Calculations on Mg3ZnSi2O8 (space group Cm) (+3% uniaxial strain along [001]) with PBEsol (remark: without LO-TO splitting) yield a top optical phonon of 821 cm⁻¹.
Calculations on rutile GeO2 (space group P42/mnm) (+3.6% shear strain between [001] and [100]) with HSE06 yield a lowest optical phonon at the zone centre (negative if imaginary) of 172.0 cm⁻¹.
With PET-OMAD-S (machine-learned potential), we obtain for CdHg₂ZnS₄ (space group #156) an elastic constant C44 of 15.64 GPa, a Poisson's ratio (Hill average) of 0.367, a longitudinal speed of sound in a polycrystal of 3.697 km/s, a transverse speed of sound in a polycrystal of 1.693 km/s and an elastic Debye temperature of 198.1 K.
Calculations on Ga5N2AsSb2 (space group Cm) with PET-MAD-S 1.6 (machine-learned potential) (remark: without LO-TO splitting) yield a top optical phonon of 576 cm⁻¹.
With HSE06, we obtain for AlInGaBAs4 (space group Pm) (at 6 GPa) a volume of 20.2 Å³ per atom.
With revTPSS, we obtain for ScZr₃Ga₂ (space group #115) a density of states within about 0.2 eV of the Fermi level of 0.833 states/eV per atom.
With MS2, we obtain for Ge₂Sn₅Si (space group #35) (+3% biaxial strain in the (001) plane) a density of states within about 0.2 eV of the Fermi level of 0.107 states/eV per atom.
With optB86b-vdW, we obtain for CaAgSi₃ (space group #107) an energy of formation of -0.17 eV per atom.
Calculations on B11 TiAg (space group P4/nmm) (+2.4% shear strain between [100] and [001]) with MACE-MPA-0 (machine-learned potential) (remark: without LO-TO splitting) yield a top optical phonon of 282 cm⁻¹.
With r2SCAN+rVV10, we obtain for CdZnAlIn3O8 (space group R3m) (remark: doubtful) a hole mass (harmonic mean over directions) of 1.335 m_e.
With SevenNet-l3i5 (machine-learned potential), we obtain for MoCoRh₅Ga (space group #47) a transverse speed of sound in a polycrystal of 2.682 km/s and an elastic Debye temperature of 373.1 K.
With GAM, we obtain for H₄SnNI₃ (space group #146) (remark: doubtful) a mean electronic relative permittivity of 4.011 and a long-wavelength refractive index (mean over directions) of 2.003.
With HISS+SOC, we obtain for Cu₂Ni₃Sn₂ (space group #166) (on the lattice of Au2Ni3Sn2) a density of states within about 0.2 eV of the Fermi level of 0.346 states/eV per atom.
With optB86b-vdW, we obtain for Ba₂Sr₂Mg₄Si₃Ge (space group #107) a computed band gap of 0.00 eV.
Calculations on InGa3As4 (space group P-43m) with PET-OMat-S+D3(BJ) (machine-learned potential) yield a volume of 24.3 Å³ per atom.
Calculations on SrO (space group #194) with PET-OMAD-S (machine-learned potential) yield a mean lattice thermal conductivity at 300 K of 7.853 W/(m K), a lattice thermal conductivity across the c axis at 300 K of 7.379 W/(m K), a lattice thermal conductivity along the c axis at 300 K of 8.801 W/(m K) and a mean lattice thermal conductivity at 300 K with a single isotope of each element of 7.877 W/(m K). As measured, SrO (Fm-3m) has a thermal conductivity of 10 W/(m K) (ceramic, 298 K). As measured, SrO (cubic, Fm-3m) has a thermal conductivity of 5 W/(m K) (293 K).